DFT results

* titanium orthosilicate (Cmmm, no. 65): HSE06 calculated band gap 2.67 eV
* Cs2SrMgBr6 (Fm-3m, no. 225): HSE06 calculated band gap 5.22 eV
* TiIrHgAl (F-43m): rev-vdW-DF2 calculated band gap 0.00 eV
* Li2ZnGeS4 (I-42m, no. 121), fixed Li2ZnGeSe4 cell: HSE06 calculated band gap 2.80 eV [measured: unstrained Li2ZnGeS4 (α, orthorhombic): band gap = 4.07 eV]
* In2Bi2Se5 (P-3m1), -4.5% biaxial strain in the (0001) plane, other dimensions held: LDA calculated band gap 0.00 eV
* HfTaNbC3 (P3m1, no. 156), (11-20) biaxial strain, ε = +1.2%: HSEsol+SOC calculated band gap 0.00 eV
* cinnabar-type mercuric telluride, +3.6% shear deformation between [11-20] and [0001]: optB88-vdW calculated band gap 0.38 eV [measured: unstrained HgTe (F-43m): band gap = 0.0 eV (300 K)]
* CoZn3 (I4/mmm): HSE06 calculated band gap 0.00 eV